Ta6Nb [R-3], (21-31) surface
functional: r2SCAN+rVV10
E_surf: 2.82 J/m^2

GaNi2Sc [No. 225], (210)-oriented surface, no spin
functional: r2SCAN meta-GGA
E_surf: 1.83 J/m^2

InPd8Sb2 [No. 12], (100)-oriented surface
functional: r2SCAN meta-GGA
E_surf: 0.96 J/m^2

AlNi2Sc [No. 225], (210)-oriented surface, no spin
functional: DFT (PBEsol)
E_surf: 2.04 J/m^2

TmNaTe2 [No. 166], (10-17)-oriented surface
functional: r2SCAN+rVV10
E_surf: 0.49 J/m^2

1T-NbTe2, (0001)-oriented surface
functional: r2SCAN+rVV10
E_surf: 0.20 J/m^2

RuSn6La17O36 [No. 1], (001)-oriented surface
functional: r2SCAN meta-GGA
E_surf: 0.56 J/m^2

Bi2AsTe [No. 166], (0001)-oriented surface
functional: r2SCAN+rVV10
E_surf: 0.46 J/m^2

Sc3SeS3 [No. 214], (100)-oriented surface
functional: r2SCAN meta-GGA
E_surf: 0.56 J/m^2

Cs2GeTe4 [No. 62], (210)-oriented surface
functional: r2SCAN+rVV10
remark: perhaps lowered by a distortion
E_surf: 0.35 J/m^2

PtSi15C16 [No. 8], (010)-oriented surface
functional: r2SCAN meta-GGA
E_surf: 2.45 J/m^2

Ni5Fe4 [No. 123], (310)-oriented surface
functional: r2SCAN meta-GGA
E_surf: 2.72 J/m^2

Hf2InGa2 [P4/mbm], (301) surface
functional: r2SCAN meta-GGA
E_surf: 1.41 J/m^2

WVAsP [No. 31], (011)-oriented surface
functional: r2SCAN+rVV10
E_surf: 1.75 J/m^2

Cu8Ga [I4/mmm], (110) surface
functional: r2SCAN+rVV10
E_surf: 1.87 J/m^2

Mg2TeO5 [C2/c], (10-1) surface
functional: r2SCAN meta-GGA
E_surf: 1.16 J/m^2

Lu11Y12HfO48 [No. 1], (010)-oriented surface
functional: r2SCAN meta-GGA
E_surf: 1.22 J/m^2

Ni4La2GeSb3 [No. 115], (102)-oriented surface, no spin
functional: r2SCAN meta-GGA
E_surf: 1.06 J/m^2

Ba2GeAs2 [No. 14], (110)-oriented surface
functional: r2SCAN+rVV10
E_surf: 0.64 J/m^2

PtGd3 [No. 62], (110)-oriented surface
functional: r2SCAN meta-GGA
E_surf: 1.02 J/m^2

Tm4HfN5 [I4/m], (310) surface
functional: r2SCAN meta-GGA
E_surf: 1.39 J/m^2

InCu4Gd [No. 216], (111)-oriented surface
functional: r2SCAN meta-GGA
E_surf: 1.53 J/m^2

Ga4SrO7 [No. 15], (111)-oriented surface
functional: r2SCAN meta-GGA
E_surf: 1.03 J/m^2

ZnCo2Si [No. 123], (110)-oriented surface, no spin
functional: DFT (PBEsol)
E_surf: 2.19 J/m^2